DFT results

DFT-PBE run on PtSe2, two-dimensional crystal finished: ionization potential = 5.72 eV
PET-MAD-S 1.6+D3(BJ) (machine-learned potential) run on CdSc2S4 (Fd-3m) finished: volume = 22.0 A^3/atom
DFT-PBEsol run on NaLaZr2O6 (P4/mmm) finished: volumetric mass density = 5.322 g/cm³, ⟨dNN⟩ = 2.207 Å, lattice parameter a = 4.067 Å, unit-cell parameter c = 8.307 Å, mean Zr-site bond distance (CN = 6) = 2.064 Å
DFT-PBEsol run on HgZnSe2 (P6_3mc) finished: lowest q = 0 optical phonon frequency ν_opt (minus sign if imaginary) = 23.14 cm⁻¹
GW (G₀W₀@LDA) run on rock-salt PbSe finished: computed energy band gap = 0.52 eV; vs observed: band gap = 0.27 eV (cubic, 300 K)
DFT-PBE run on MnBiScTe4, two-dimensional crystal finished: net magnetic moment μ = 0.71 μB per atom
PET-OMat-S (machine-learned potential) run on Ru4Pd (P-3m1) finished: compression modulus = 259 GPa
MACE-MPA-0 (machine-learned potential) run on AuAg7 (Pmm2) (remark: without LO-TO splitting) finished: highest phonon wavenumber at q = 0 (without LO–TO splitting) = 145 cm⁻¹
DFT-PBEsol run on TiNiSi2 (P4/mmm) finished: lattice parameter a = 3.771 Å, unit-cell parameter c = 3.497 Å, volumetric mass density = 5.434 g/cm³, ⟨dNN⟩ = 2.571 Å
DFT-PBEsol run on GaVSe4 (Cmmm) finished: volumetric mass density = 5.616 g/cm³, ⟨dNN⟩ = 2.451 Å, lattice parameter a = 8.271 Å, b = 8.690 Å, unit-cell parameter c = 3.592 Å, mean Se-site bond distance (CN = 3) = 2.492 Å
DFT-PBEsol run on Ga4AlPAs4 (Cm) finished: lattice parameter a = 13.17 Å, b = 3.973 Å, unit-cell parameter c = 9.730 Å, volumetric mass density = 4.770 g/cm³, ⟨dNN⟩ = 2.414 Å, angle between the a and c axes of the conventional cell = 119.5 degrees
optB88-vdW run on SnGe3S4 (Pm) finished: volume = 23.1 A^3/atom